First-principles data

* MgHgTe2 (I-42d), temperature: 300: DFT (PBEsol) largest eigenvalue of the κl tensor at 300 K (Peierls–Boltzmann equation, DFT-PBEsol) 0.92 W/m-K, directionally averaged isotopically pure lattice thermal conductivity κ_lat at 300 K from the Boltzmann transport equation with the PBEsol functional 0.90 W/m-K, proportion of heat-carrying phonon scattering caused by 4-phonon interactions at 300 K (Peierls-Boltzmann equation, DFT-PBEsol) 31.5 %, phonon mean free path at 50% cumulative lattice thermal conductivity at 300 K (BTE, PBEsol) 58.7 nm, κ_lat (a axis, 300 K, PBEsol BTE) 0.88 W/m-K, PBEsol phonon thermal conductivity in the b direction at 300 K from Boltzmann transport theory 0.88 W/m-K